compound; symmetry; functional; remark; result
F3Li3O3W; R3; HSE06 hybrid DFT; doubtful; electron effective mass 4.95 electron masses
Ti2TaIn; P4/mmm; r2SCAN meta-GGA; without LO-TO splitting; highest zone-center phonon 254 cm⁻¹